PBEsol + harmonic transition-state theory on rescaled r2SCAN geometries and vibrations predicts that C migration by the interstitial mechanism in WN (Pm-3m) (on the way C takes a site of N and pushes that atom out, under 1 bar each of CH4 and H2, as if the solution stayed dilute and no compound formed) (remark: not checked against measurements; a lower path may have been missed; reaching this path from the most stable site may cost more) has a log10 of the permeability in atoms/(m s) (100 °C) of -61.5 and a log10 of the permeability in atoms/(m s) (400 °C) of -21.5.